First-principles data

r²SCAN predicts that Ti2Co4AlCu in P4/mmm (at 10 GPa) has an average DOS within approximately ±0.4 eV of the Fermi level of 0.383 states/eV per atom.

vdW-DF-cx gives Ca4ZnCd in P4/nmm an average DOS within approximately ±0.4 eV of the Fermi level of 0.758 states/eV per atom.